Calculated properties

formula	symmetry	system	functional	result
BaSn3S4 (2 1 0)	P21/m	-	HSE06, as a correction to r2SCAN+rVV10	ionisation energy by HSE06 3.91 eV; electron affinity by HSE06 2.83 eV
BiCuPdS3	P212121	-	r2SCAN+rVV10	formation energy -0.44 eV/atom
Nb3Al3C (2 1 1)	Fd-3m	-	r2SCAN	surface energy 2.17 J/m2
NaHgGe (0 1 1)	P21/c	-	r2SCAN	surface energy 0.42 J/m2
C2HCl5	P21/c	-	r2SCAN+rVV10	density 2.09 g/cm³; energy above competing phases 42 meV/atom; cohesive energy 3.36 eV/atom
NiAs-type VP	P63/mmc	(10-11) surface	RPA, on RPBE's structures	adsorption energy of CO in the RPA -2.29 eV
HfTa5C5	Cm	-	r2SCAN	formation energy -0.80 eV/atom
Hf15PtC8N8	P1	-	r2SCAN	bulk modulus 245 GPa
Sr3In8Sn3	Immm	-	r2SCAN+rVV10	density 6.42 g/cm³; energy above competing phases 31 meV/atom; cohesive energy 3.07 eV/atom; states at Fermi level 0.33 per eV per atom
Ta5Mo3	P4/mmm	-	r2SCAN	root-mean-square Fermi velocity 5.77 10⁵ m/s; plasma frequency along a 7.34 eV; plasma frequency along b 7.34 eV; plasma frequency along c 5.44 eV
TlSc3N2	P63/mmc	(10-12) surface	r2SCAN+rVV10	work function 3.22 eV
InNb3O9	P21	-	HSE06	computed band gap 4.26 eV